According to PBEsol, Co12NiPd3 (space group No. 187) has a density of 9.955 g/cm³, a mean distance to the nearest neighbour of 2.442 Å, a lattice constant a of 5.073 Å, a lattice constant c of 8.122 Å, a mean distance from Ni to its 12 nearest neighbours of 2.552 Å and a mean distance from Pd to its 12 nearest neighbours of 2.565 Å.